According to DFT (r2SCAN), a pair made of Ga-site Li and N-site O (LiGa–ON) in wurtzite GaN (P6$_3$mc) (M$_{tot}$ = 1 μ_B at q = 0, M$_{tot}$ = 0 μ_B at q = -1) has a ΔQ in the one-dimensional configuration coordinate diagram (0/-1) of 1.31 amu^½ Å and a largest atomic displacement between the 0 and -1 charge states of 0.17 Å.